Computed values

When Na3FeAgH6 [R-3m, No. 166] is calculated with r²SCAN, the net magnetic moment μ is 0.00 μB per atom.
We ran PBE on BaGe(BO3)2 [R-3, No. 148] and found that its calculated band gap is 4.04 eV.
We ran PBE on Sr2ScTaO6 [P21/c] and found that its theoretical density is 6.17 g/cm3, its decomposition energy ΔE_d (compound minus competing phases) is -57 meV atom⁻¹ and its crystal binding energy relative to isolated atoms is 6.62 eV/atom.
When TaCoP [Pnma, No. 62] is calculated with LDA, the mean atomic volume is 12.1 Å³ per atom.